a-InGaZnO4 (low density, 5.24 g/cc), O atom (bonded to 2 In and 1 Ga at 1.84 to 2.09 Å), quenched structure 6, no defects by DFT-r2SCAN (remark: such values missed their lab check; a learned potential made the glass) -> ¹⁷O quadrupolar coupling constant C_Q 2.78 MHz, EFG asymmetry parameter η 0.33